{"formula": "NbW (0 1 0) surface", "sg": "Cmme, orthorhombic", "case": "9.1 Å film", "xc": "DFT (PBE)", "mean nearest-neighbor separation [Å]": 2.744, "slab thickness between the outermost nuclei [Å]": 6.891, "minimum distance between any two atoms [Å]": 2.700}
{"formula": "PtNiGe2", "sg": "Pmn21", "case": "(100) surface, 7.2 Å film", "xc": "DFT (PBEsol)", "mean nearest-neighbor separation [Å]": 2.383, "slab thickness between the outermost nuclei [Å]": 5.609, "minimum distance between any two atoms [Å]": 2.306}
{"formula": "Co2FeSi6 (10-10) surface", "sg": "P-3m1, trigonal", "case": "9.8 Å film", "xc": "DFT (PBEsol)", "remark": "doubtful", "mean nearest-neighbor separation [Å]": 2.269, "slab thickness between the outermost nuclei [Å]": 8.646, "minimum distance between any two atoms [Å]": 2.234}
{"formula": "hessite (disilver telluride)", "case": "(0 1 0) face, 6.6 Å film", "xc": "DFT (PBEsol)", "mean nearest-neighbor separation [Å]": 2.712, "slab thickness between the outermost nuclei [Å]": 5.860, "minimum distance between any two atoms [Å]": 2.687}
{"formula": "rocksalt aluminium nitride (0 0 1) surface", "case": "10.1 Å film", "xc": "DFT (PBEsol)", "mean nearest-neighbor separation [Å]": 2.012, "slab thickness between the outermost nuclei [Å]": 8.177, "minimum distance between any two atoms [Å]": 1.997}
{"formula": "ordered GaP0.4As0.6 (1 0 0) surface", "sg": "Imm2, orthorhombic", "case": "3.9 Å film", "xc": "DFT (r2SCAN)", "mean nearest-neighbor separation [Å]": 2.332, "slab thickness between the outermost nuclei [Å]": 2.580, "minimum distance between any two atoms [Å]": 2.280}
{"formula": "clinopyroxene MgGeO3", "sg": "C2/c", "case": "(001) surface, 7.6 Å film", "xc": "DFT (PBEsol)", "mean nearest-neighbor separation [Å]": 1.788, "slab thickness between the outermost nuclei [Å]": 6.409, "minimum distance between any two atoms [Å]": 1.683}
{"formula": "HfTaC2", "sg": "R-3m", "case": "(11-20) surface, 6.4 Å film", "xc": "DFT (PBEsol)", "mean nearest-neighbor separation [Å]": 2.111, "slab thickness between the outermost nuclei [Å]": 4.723, "minimum distance between any two atoms [Å]": 2.047}
{"formula": "CN3Ti4 (0 1 0) surface", "sg": "C2/m, monoclinic", "case": "7.5 Å film", "xc": "DFT (PBEsol)", "mean nearest-neighbor separation [Å]": 2.022, "slab thickness between the outermost nuclei [Å]": 6.070, "minimum distance between any two atoms [Å]": 1.965}
{"formula": "NbW2 (0 1 0) surface", "sg": "Fmmm, orthorhombic", "case": "6.8 Å film", "xc": "DFT (PBE)", "mean nearest-neighbor separation [Å]": 2.742, "slab thickness between the outermost nuclei [Å]": 4.650, "minimum distance between any two atoms [Å]": 2.699}
{"formula": "ordered W0.2Mo0.8 (0 1 0) surface", "sg": "Fmmm, orthorhombic", "case": "6.6 Å film", "xc": "DFT (LDA)", "mean nearest-neighbor separation [Å]": 2.637, "slab thickness between the outermost nuclei [Å]": 4.265, "minimum distance between any two atoms [Å]": 2.631}
{"formula": "In", "case": "(0001) film, about 8 Å thick, with Al for the outermost In", "xc": "DFT (PBEsol)", "mean nearest-neighbor separation [Å]": 3.044, "vertical distance between the top and bottom atoms [Å]": 4.746, "substituent–host NN distance in the slab [Å]": 3.044}